First-principles data

Calculations on the etch step *AlCl + *O + HF(g) + HF(g) → *AlCl-F + *O-H + HF(g) (HF splitting its H-F bond over AlCl and O, with a second HF as the proton's relay) on chlorinated α-Al₂O₃(0001) surface with 5.1 terminal Cl/nm² and 5.1 bridging OH/nm² (periodic slab with a lateral area of 1.37 nm²) with r²SCAN+rVV10 (remark: the saddle covers only a later part of the step) yield a Al-F distance at the transition state (a bond that the reaction forms) of 2.08 Å, a F-H distance at the transition state (a bond that the reaction forms) of 1.30 Å, a O-H distance at the transition state (a bond that the reaction forms) of 1.00 Å, a F-H distance at the transition state (a bond that the reaction breaks, shorter of two) of 1.06 Å and a F-H distance at the transition state (a bond that the reaction breaks, longer of two) of 1.55 Å.